Calculations on gaseous Zn(OAc)2 (name: bis(acetato)zinc) with binary-encounter-Bethe (BEB) theory on G0W0 levels//ωB97X-D3(BJ) (remark: not checked against measurements) yield a k_ion (Maxwellian electrons, kBT = 2 eV) of 1.9e-16 m³/s, a k_ion (Maxwellian electrons, kBT = 3 eV) of 2e-15 m³/s, a k_ion (Maxwellian electrons, kBT = 5 eV) of 1.6e-14 m³/s and a k_ion (Maxwellian electrons, kBT = 10 eV) of 9.7e-14 m³/s.